DFT results

- monoclinic BaTiO3 in C2/m, neutral hydrogen interstitial defect (H_i), 30 atoms per supercell: r2SCAN meta-GGA largest shift of a host atom 0.927 Å
- tetragonal CdZn4SSe4 in I-4m2, neutral hydrogen interstitial defect (H_i), 30 atoms per supercell: r2SCAN meta-GGA largest shift of a host atom 0.541 Å
- tetragonal Rb2AgCuBr4Cl2 in I4/mmm, neutral copper antisite on the silver site (CuAg), 40 atoms per supercell: r2SCAN meta-GGA largest shift of a host atom 0.250 Å
- SnSi3 in P3m1, neutral Si interstitial, 48-atom cell: r2SCAN meta-GGA largest shift of a host atom 2.034 Å
- tetragonal Ca2AgIn5 in I4/mmm, neutral hydrogen interstitial defect (H_i), 32 atoms per supercell: r2SCAN meta-GGA largest shift of a host atom 2.064 Å
- tetragonal BeH2 in I-42d, neutral beryllium monovacancy (VBe), 48 atoms per supercell: r2SCAN meta-GGA largest shift of a host atom 2.456 Å
- trigonal Mg3Zn5S5Se3 in P3m1, neutral fluorine interstitial defect (F_i), 48 atoms per supercell: r2SCAN meta-GGA largest shift of a host atom 0.346 Å
- monoclinic BaPd8P2 in C2/m, neutral palladium monovacancy (VPd) (site 3 of 4), 33 atoms per supercell: r2SCAN meta-GGA largest shift of a host atom 0.149 Å
- tetragonal Ti2WNi in P4/mmm, neutral nickel antisite on the titanium site (NiTi), 32 atoms per supercell: r2SCAN meta-GGA largest shift of a host atom 0.133 Å
- tetragonal WRuCo2 in P4/mmm, neutral boron interstitial defect (B_i), 32 atoms per supercell: r2SCAN meta-GGA largest shift of a host atom 0.132 Å
- orthorhombic ordered CdS0.6Se0.4 in Imm2, neutral oxygen interstitial defect (O_i), 30 atoms per supercell: HSE06 hybrid DFT largest shift of a host atom 0.661 Å
- tetragonal HfRh2Zn in P4/mmm, neutral carbon interstitial defect (C_i), 32 atoms per supercell: r2SCAN meta-GGA largest shift of a host atom 0.272 Å
- cubic YAgPd6O8 in Pm-3, neutral oxygen self-interstitial (O_i), 32 atoms per supercell: r2SCAN meta-GGA largest shift of a host atom 0.354 Å
- trigonal BaMoSbO6 in P312, neutral antimony self-interstitial (Sb_i), 27 atoms per supercell: r2SCAN meta-GGA largest shift of a host atom 0.675 Å
- rhombohedral NaNbO3 in R3c, neutral oxygen monovacancy (VO), 40 atoms per supercell: r2SCAN meta-GGA (remark: doubtful: the cells may differ in a second way, such as a distortion that only some of them made, so their differences needn't come from the stated change) largest shift of a host atom 0.700 Å
- triclinic ordered Mg0.8Zn0.2In in P-1, neutral magnesium self-interstitial (Mg_i), 30 atoms per supercell: r2SCAN meta-GGA (remark: doubtful: a label or description may not fit the structure that was computed) largest shift of a host atom 3.014 Å
- InBi in Cmce, neutral In interstitial, 32-atom cell: DFT (PBEsol) largest shift of a host atom 1.131 Å
- orthorhombic Nb12Al3Sn in Pmmm, neutral aluminum antisite on the niobium site (AlNb) (site 2 of 5), 32 atoms per supercell: r2SCAN meta-GGA largest shift of a host atom 0.094 Å
- tetragonal LaZnSi in I-4m2, neutral lanthanum self-interstitial (La_i), 30 atoms per supercell: r2SCAN meta-GGA largest shift of a host atom 0.742 Å
- tetragonal Ca2RhN2 in I4/mmm, neutral hydrogen interstitial defect (H_i), 25 atoms per supercell: r2SCAN meta-GGA largest shift of a host atom 0.049 Å
- cubic Ba2CaFeO6 in Fm-3m, neutral oxygen monovacancy (VO), 30 atoms per supercell: r2SCAN meta-GGA largest shift of a host atom 0.200 Å
- MoIr6Rh in P-6m2, neutral N interstitial, 24-atom cell: r2SCAN meta-GGA largest shift of a host atom 0.339 Å
- tetragonal CsRbCa2Bi2 in P4mm, neutral cesium monovacancy (VCs), 24 atoms per supercell: r2SCAN meta-GGA largest shift of a host atom 0.206 Å
- Al5P4Sb in I-4, neutral P interstitial, 40-atom cell: HSE06 hybrid DFT largest shift of a host atom 0.739 Å
- hexagonal CaRh6As4 in P-6m2, neutral hydrogen interstitial defect (H_i), 33 atoms per supercell: r2SCAN meta-GGA largest shift of a host atom 0.218 Å
- rhombohedral Y2PTe in R-3m, neutral yttrium self-interstitial (Y_i), 28 atoms per supercell: r2SCAN meta-GGA largest shift of a host atom 0.360 Å
- tetragonal CaRuO4 in I41, neutral copper interstitial defect (Cu_i), 24 atoms per supercell: r2SCAN meta-GGA largest shift of a host atom 0.677 Å
- ZrIrIn5 in P4/mmm, neutral Zr interstitial, 28-atom cell: r2SCAN meta-GGA largest shift of a host atom 0.480 Å
- rhombohedral Ba6PtAu2Zn in R3, neutral platinum self-interstitial (Pt_i), 30 atoms per supercell: r2SCAN meta-GGA largest shift of a host atom 0.225 Å
- orthorhombic La3Bi2Te in Immm, neutral tellurium self-interstitial (Te_i), 30 atoms per supercell: r2SCAN meta-GGA largest shift of a host atom 0.412 Å
- tetragonal LaCu2F8 in I422, neutral xenon interstitial defect (Xe_i), 33 atoms per supercell: DFT (PBEsol) largest shift of a host atom 0.906 Å
- rhombohedral PdNi3Se6 in R3, neutral palladium self-interstitial (Pd_i), 30 atoms per supercell: r2SCAN meta-GGA largest shift of a host atom 0.201 Å